Simulation summary

Calculations on As3GaIn4P2 (space group R3m) with PET-OMat-S (machine-learned potential) yield a lowest zone-center optical phonon frequency (negative if imaginary) of 32.75 cm⁻¹, an average lattice thermal conductivity at room temperature of 18.07 W/mK, an in-plane (⊥ c) lattice thermal conductivity at room temperature of 18.82 W/mK and a directionally averaged lattice thermal conductivity at room temperature without isotope scattering of 18.13 W/mK. With DFT (r2SCAN), we obtain for IrNaSe2 (space group P-3m1) a volume per atom of 20.5 Å^3/atom.